Task: estimate the r2SCAN result for Co3Ga2 (P4/mmm) (remark: the magnetic order is undecided).
Answer: maximum local magnetic moment 2.19 Bohr magnetons, spontaneous magnetization 0.49 T, absolute value of the spin polarization at E_F 30 % and energy of the lowest non-ferromagnetic order relative to the ferromagnetic state 73 meV per magnetic atom

Q: What does r2SCAN give for thulium niobium silicide (TmNbSi) (P4/nmm) (remark: 4f moments left out)?
A: The maximum local magnetic moment is 0.18 Bohr magnetons, the spontaneous magnetization is 0.12 T and the absolute value of the spin polarization at E_F is 25 %.

Task: estimate the HSE06 result for GeMoO4 (I41md) (remark: the magnetic order is undecided).
Answer: maximum local magnetic moment 1.08 Bohr magnetons, spontaneous magnetization 0.38 T and energy of the lowest non-ferromagnetic order relative to the ferromagnetic state 1 meV per magnetic atom

Task: estimate the r2SCAN result for Ti3FePd12 intermetallic (P-6m2).
Answer: maximum local magnetic moment 3.65 Bohr magnetons, spontaneous magnetization 0.00 T, absolute value of the spin polarization at E_F 0.00 % and energy of the lowest non-ferromagnetic order relative to the ferromagnetic state -43 meV per magnetic atom

Q: What does r²SCAN+rVV10 give for nickel osmium antimonide (NiOsSb4) (P2/m) (remark: the magnetic order is undecided)?
A: The maximum local magnetic moment is 0.37 Bohr magnetons, the spontaneous magnetization is 0.00 T, the absolute value of the spin polarization at E_F is 0.00 % and the energy of the lowest non-ferromagnetic order relative to the ferromagnetic state is -2 meV per magnetic atom.

Q: What does r2SCAN give for Ba4PdSn11O16 (Pm)?
A: The maximum local magnetic moment is 0.96 Bohr magnetons, the spontaneous magnetization is 0.00 T and the energy of the lowest non-ferromagnetic order relative to the ferromagnetic state is -18 meV per magnetic atom.

Task: estimate the r²SCAN+U result for iron titanium oxide (Fe7Ti3O15) (Cc).
Answer: maximum local magnetic moment 3.93 Bohr magnetons, spontaneous magnetization 0.00 T and energy of the lowest non-ferromagnetic order relative to the ferromagnetic state -77 meV per magnetic atom

Q: What does r²SCAN+rVV10 give for AcVO3 (Pm-3m)?
A: The maximum local magnetic moment is 1.36 Bohr magnetons, the spontaneous magnetization is 0.00 T, the absolute value of the spin polarization at E_F is 0.00 % and the energy of the lowest non-ferromagnetic order relative to the ferromagnetic state is -91 meV per magnetic atom.

Task: estimate the r2SCAN result for Ge15VTe8Se8 (P1).
Answer: maximum local magnetic moment 2.51 Bohr magnetons, spontaneous magnetization 0.00 T and energy of the lowest non-ferromagnetic order relative to the ferromagnetic state -3 meV per magnetic atom

Q: What does r²SCAN+U give for denningite-type MnTe2O5?
A: The maximum local magnetic moment is 4.38 Bohr magnetons, the spontaneous magnetization is 0.00 T and the energy of the lowest non-ferromagnetic order relative to the ferromagnetic state is -4 meV per magnetic atom.

Q: What does r2SCAN give for bismuth gallium molybdenum sulfide (Bi7Ga16MoS32) (I4) (remark: the magnetic order is undecided)?
A: The maximum local magnetic moment is 2.17 Bohr magnetons, the spontaneous magnetization is 0.03 T and the energy of the lowest non-ferromagnetic order relative to the ferromagnetic state is 0.0 meV per magnetic atom.

Task: estimate the r2SCAN result for iron indium oxide (FeIn31O32) (I4mm) (remark: the magnetic order is undecided).
Answer: maximum local magnetic moment 3.70 Bohr magnetons, spontaneous magnetization 0.05 T and energy of the lowest non-ferromagnetic order relative to the ferromagnetic state 0.0 meV per magnetic atom